At the r2SCAN+rVV10 level, TiNbRu4Al2 (space group R-3m) (-1% biaxial strain in the (0001) plane) shows a calculated band gap of 0.00 eV.